Simulation summary

optB88-vdW//rev-vdW-DF2 run on reaction Al(Me-amd)I* → AlI* + Me-amd* on Al-terminated θ-CuAl2(001), Me-amd: N,N'-dimethylacetamidinate (remark: the same calculation in rev-vdW-DF2 missed its lab check) finished: reaction barrier measured from the adsorbed reactant = 0.51 eV
r2SCAN+rVV10//rev-vdW-DF2 run on the reaction Sc(cyclo[CCHCHCHCH])(Cp)* → Sc(Cp)* + cyclo[CCHCHCHCH]* on Al/Sc-terminated Al3Sc(111) (remark: the same calculation in rev-vdW-DF2 missed its lab check; DFT didn't follow the whole path) finished: reaction barrier measured from the adsorbed reactant = 1.13 eV
optB88-vdW//rev-vdW-DF2 run on the reaction SiHF2* → SiHF* + F* on W(110) (remark: the same calculation in rev-vdW-DF2 missed its lab check) finished: reaction barrier measured from the adsorbed reactant = 0.31 eV
optB88-vdW//rev-vdW-DF2 run on surface step CH3C* ⟶ CH3* + C* on the silicon-terminated (112) facet of tetragonal WSi2 (remark: the same calculation in rev-vdW-DF2 missed its lab check) finished: reaction barrier measured from the adsorbed reactant = 2.30 eV
optB88-vdW//rev-vdW-DF2 run on dissociation of adsorbed CHC(O)O into adsorbed CC(O)O and H on Mo(321) (remark: the same calculation in rev-vdW-DF2 missed its lab check) finished: reaction barrier measured from the adsorbed reactant = 0.44 eV
r2SCAN+rVV10//rev-vdW-DF2 run on NH3_ad → NH2_ad + H_ad on RhSi(011) (MnP-type, Si-terminated, axes b < a < c) (remark: the same calculation in rev-vdW-DF2 missed its lab check) finished: reaction barrier measured from the adsorbed reactant = 0.88 eV, transition-state energy referenced to the vapour-phase reactant = -0.43 eV
rev-vdW-DF2 run on reaction RhCp(CO)2* → Rh(CO)2* + (Cp)* on Rh(111) precovered with 3.8 NH per nm², supercell area of 1.57 nm² (remark: this method missed its lab check on clean surfaces' barriers; DFT didn't follow the whole path) finished: reaction barrier measured from the adsorbed reactant = 0.48 eV, transition-state energy referenced to the vapour-phase reactant = -2.40 eV
optB88-vdW//rev-vdW-DF2 run on SiF3I_ad → SiF3_ad + I_ad on PtSi (011) (Si-terminated, axes b < a < c) (remark: the same calculation in rev-vdW-DF2 missed its lab check) finished: reaction barrier measured from the adsorbed reactant = 0.34 eV, transition-state energy referenced to the vapour-phase reactant = -0.11 eV
r2SCAN+rVV10//rev-vdW-DF2 run on reaction CHC* → CH* + C* on Ru(0001) precovered with 3.9 CN per nm², supercell area of 1.02 nm² (remark: the same calculation in rev-vdW-DF2 missed its lab check on clean surfaces' barriers) finished: reaction barrier measured from the adsorbed reactant = 1.08 eV, E_TS − E(separately adsorbed products) = 1.28 eV, ΔE_TS relative to the clean surface (gas-phase reference for both) = 0.63 eV
optB88-vdW//rev-vdW-DF2 run on 1,3-CHD* → cyclo[CH2CHCHCHCHCH]* + H* on the Ni(111) surface, chd: 1,3-cyclohexadiene (remark: the same calculation in rev-vdW-DF2 missed its lab check) finished: reaction barrier measured from the adsorbed reactant = 0.26 eV, transition-state energy referenced to the vapour-phase reactant = -1.46 eV
r2SCAN+rVV10//rev-vdW-DF2 run on the reaction cyclo[CH2CH2CHCHCH2CHCHCH]* → cyclo[CH2CHCHCH2CHCHCHCH]* + H* on Cu(111) (remark: the same calculation in rev-vdW-DF2 missed its lab check) finished: reaction barrier measured from the adsorbed reactant = 0.74 eV
r2SCAN+rVV10//rev-vdW-DF2 run on CO* → C* + O* on Ni/Si-terminated NiSi(111) (remark: the same calculation in rev-vdW-DF2 missed its lab check) finished: reaction barrier measured from the adsorbed reactant = 0.87 eV, transition-state energy referenced to the vapour-phase reactant = -0.20 eV
RPBE//rev-vdW-DF2 run on the reaction Ta(NH)Br* → TaBr* + NH* on N-terminated ε-TaN(10-11) (remark: the saddle has no imaginary mode on a rigid slab) finished: reaction barrier measured from the adsorbed reactant = 0.93 eV
RPBE//rev-vdW-DF2 run on cleavage of bromine from surface-bound SiHBr2, with SiHBr and Br both staying adsorbed, on Mo3Si(110) terminated by silicon (remark: the top lies below the separated reactants or products) finished: reaction barrier measured from the adsorbed reactant = -0.07 eV
r2SCAN+rVV10//rev-vdW-DF2 run on the reaction IrO(Cp)* → IrO* + (Cp)* on Ir(111) (remark: the same calculation in rev-vdW-DF2 missed its lab check) finished: reaction barrier measured from the adsorbed reactant = 0.51 eV
RPBE//rev-vdW-DF2 run on elementary step AlHI2* → AlI2* + H* at the Al/Ir-terminated (110) surface of IrAl (remark: a bond is so stretched that an adsorbate may be little more than its pieces) finished: reaction barrier measured from the adsorbed reactant = 0.18 eV